hybrid DFT (HSE06) gives the (010) face of orthorhombic SnSeTe (Pnma) (8.0 Å slab) (remark: doubtful: this k-mesh is coarse for a metal) an ionization energy of 5.2 eV. SOGGA gives hexagonal Zr2Ru12Si7 (P-6) a N(E) within ~0.4 eV of EF of 0.810 states/eV per atom. hybrid DFT (HSE06) gives the (11-20) face of rhombohedral TiTa2NbMo4 (R-3m) (9.0 Å slab) a calculated bandgap of 0.0 eV. DFT (PBEsol) gives Hg substituting for In (Hg_In) (site 6 of 7) in monoclinic In7GaAs6Sb2 (Pm) (1/14 substitution) an energy of substitution of 0.9 eV. DFT (r2SCAN) gives Sc substituting for Hf (Sc_Hf) in rhombohedral Ti2Hf2MoC5 (R-3m) (1/8 substitution) an energy of substitution of 0.4 eV. r2SCAN+SOC predicts that a neutral Ga-on-Si antisite defect (Ga_Si) in monoclinic Pt2GaSi (P2_1/m) (32-atom simulation cell, with respect to the elemental phases) (remark: doubtful: it includes the strain energy of another functional's geometry) has a defect formation enthalpy ΔHf of 0.1 eV. EV93 predicts that tetragonal MgZr3Ti2 (P4/mmm) has a N(E) within ~0.4 eV of EF of 1.113 states/eV per atom. hybrid DFT (HSE06) gives a neutral As vacancy (V_As) (next to 4 Ga) in trigonal InGa3P2As2 (P3m1) (calculated in a cell of 32 atoms) (remark: doubtful) a total magnetization of the cell of 0.500 Bohr magnetons and a maximum site-projected spin moment of 0.059 Bohr magnetons. GAM gives a free-standing 2D crystal of CaFAt an ionization energy of 5.6 eV. r2SCAN+D3(BJ) predicts that a neutral Te vacancy (V_Te) in monoclinic Zr2S3Te (C2/m) (36-atom simulation cell, with respect to the elemental phases) has a defect formation enthalpy ΔHf of 2.5 eV. hybrid DFT (HSE06) gives the (100) face of tetragonal RbMgSb (P4/nmm) (21.8 Å slab) a calculated direct gap Eg,dir of 1.545 eV. DFT (r2SCAN) gives the (001) face of tetragonal GeSi4 (I4_1/amd) (d_slab = 13.7 Å, hydrogen termination) a film thickness t between the outermost non-hydrogen atom centers of 12.28 Å and a smallest separation between two non-hydrogen atoms of 2.346 Å. MACE-MPA-0 (machine-learned potential) predicts that a neutral Sn vacancy (V_Sn) in triclinic Pb3SnSe4 (P-1) (32-atom simulation cell, with respect to the elemental phases) has a defect formation enthalpy ΔHf of 1.1 eV. hybrid DFT (HSE06) predicts that the (100) face of monoclinic Ca2Pd2In3 (C2/m) (9.5 Å slab) (remark: doubtful: it includes the strain energy of another functional's geometry) has a surface energy σ of 0.8 J/m2. vdW-DF-C09 gives the (100) face of monoclinic Ir3Cu4Al3 (P2/m) (22.5 Å slab) a calculated bandgap of 0.0 eV. DFT (r2SCAN) predicts that a neutral Pd-on-Ca antisite in Ca2Ir3PdGe4 (P-4m2) (30-atom cell, from the pure elements) has a defect formation enthalpy ΔHf of 2.5 eV. r2SCAN+SOC predicts that a neutral Ba vacancy (next to 8 Ba) in Ba5Ca (P4/mmm) (24-atom cell) has a N(E) within ~0.4 eV of EF of 1.545 states/eV per atom. SevenNet-l3i5 (machine-learned potential) predicts that Ni substituting for Cu (Ni_Cu) in L12 Cu3Zn (1/24 substitution) has an energy of substitution of -0.2 eV. hybrid DFT (HSE06) gives the (11-20) face of hexagonal ScZn2 (P6/mmm) (4.3 Å slab) an electron work function of 3.8 eV. DFT (PBEsol) gives chromium gallium carbide MAX phase a N(E) within ~0.4 eV of EF of 0.896 states/eV per atom. HISS+SOC predicts that the (100) surface of KPdH (Cmcm) (8.2 Å film) has an ionization energy of 4.0 eV. r2SCAN+rVV10 gives the (100) face of tetragonal CaPt2Ga2 (P4/nmm) (4.1 Å slab) (remark: doubtful) a N(E) within ~0.2 eV of EF of 0.278 states/eV per atom. DFT (PBEsol) gives a neutral Cl self-interstitial (Cl_i) in triclinic Ca2NiTe4O10Cl2 (P-1) (calculated in a cell of 38 atoms) a total magnetization of the cell of 3 Bohr magnetons and a maximum site-projected spin moment of 1.451 Bohr magnetons. r2SCAN+SOC predicts that a neutral Pd vacancy (4-fold site) in Pd6Ge2S (P31m) (27-atom cell) has a N(E) within ~0.4 eV of EF of 0.390 states/eV per atom. DFT (LDA) gives a neutral Se vacancy (V_Se) (site 4 of 5) in a sheet of TiSn4S5Se5 (calculated in a cell of 30 atoms) an ionization energy of 6.1 eV. hybrid DFT (HSE06) gives the (100) face of tetragonal platinum monoboride (I4/mmm) (7.6 Å slab) a calculated bandgap of 0.0 eV. DFT (LDA) gives the (100) surface of Nb2Ir2In (P4/mbm) (7.7 Å film) (remark: doubtful: it includes the strain energy of another functional's geometry) a surface energy σ of 2.5 J/m2. DFT (r2SCAN) predicts that orthorhombic Sn3Ge5C2 (Imm2) has a calculated bandgap of 0.0 eV. DFT (r2SCAN) predicts that O substituting for N (O_N) (next to 1 Cr) in monoclinic LaZr2CrN4 (P2_1/m) (1/16 substitution) has a lattice parameter a of 3.297 Å, a b-axis length of 11.09 Å, a cell parameter along the c axis of 5.873 Å, an average distance from the dopant site to its nearest neighbor of 1.929 Å and a ΔV_atom/V_atom of -0.195 %. DFT (r2SCAN) gives monoclinic HfTi4C5 (C2/m) a calculated bandgap of 0.0 eV. DFT (r2SCAN) gives a neutral N vacancy (V_N) (site 5 of 5) in trigonal Ta2W4CN5 (P3m1) (48-atom simulation cell, with respect to the elemental phases) a defect formation enthalpy ΔHf of 3.6 eV. r2SCAN+SOC predicts that monoclinic CsTiTeSe (Cc) has a maximum site-projected spin moment of 0.897 Bohr magnetons and a largest absolute orbital contribution to an atom's magnetic moment of 0.006 Bohr magnetons.